InGeS3 (C2/m), -3% biaxial strain in the (001) plane | r2SCAN+D3(BJ) | unit-cell parameter a: 11.95 Å | unit-cell parameter b: 3.519 Å | lattice parameter c: 10.54 Å | mass density: 4.251 g cm⁻³ | average nearest-neighbour interatomic distance: 2.289 Å | minimum first-shell distance around S: 2.202 Å
molybdenum dinitride (P63/mmc) | r2SCAN | unit-cell parameter a: 2.915 Å | lattice parameter c: 7.725 Å | mass density: 7.240 g cm⁻³ | average nearest-neighbour interatomic distance: 1.618 Å | minimum first-shell distance around Mo: 2.091 Å | distance from Mo to its farthest first-shell neighbor: 2.091 Å